Computed values

Task: estimate the PBEsol result for NaGaO2 (space group R-3m) (+1% biaxial strain in the (0001) plane).
Answer: energy relative to the unstrained cell 2.029 meV/atom and mean in-plane stress, positive in tension 3.371 GPa

Q: What does r²SCAN give for orthorhombic Zn2Li2RbCsO4 (space group No. 21) (+2% uniaxial deformation along [001], cell otherwise fixed)?
A: The energy relative to the unstrained cell is 2.303 meV/atom and the uniaxial stress, positive in tension is 2.490 GPa.